DFT results

Compound	Symmetry	Case	Theory	Remark	Result
Ca1 Co1 O5 Te1(110) surface	C2/c	10.1 Å thick film	HSE06	-	mean distance to the nearest neighbour 1.942 Å; distance between the film's outermost nuclei 8.564 Å; shortest distance between two atoms 1.832 Å
Fe2 S2 Tl1	I4/mmm	Co_Fe, 1/10 substitution	HSE06	-	density of states within about 0.4 eV of the Fermi level 0.303 states/eV per atom
BaCu2P2	Cmme	-	vdW-DF2	-	density of states within about 0.4 eV of the Fermi level 0.370 states/eV per atom
Co1 Cu1 Ni1(100) surface	P4/nmm	6.2 Å thick film	HSE06	doubtful: it includes the strain energy of another functional's geometry	surface energy 1.63 J/m²